First-principles data

HISS gives a (100) slab of AlMg2Pd5 in Pbam, orthorhombic (slab thickness = 10.8 Å) a work function of 4.07 eV.
HSE gives substitutional Zn on the Li site in FLiO4SiSr2 in P2_1/m, monoclinic (1 in every 4 substituted) a calculated widest gap near the Fermi level of 3.507 eV, a calculated gap between filled and empty levels of 1.767 eV, a net spin moment of the cell of 1 μB and a largest spin moment on one atom of 0.144 μB.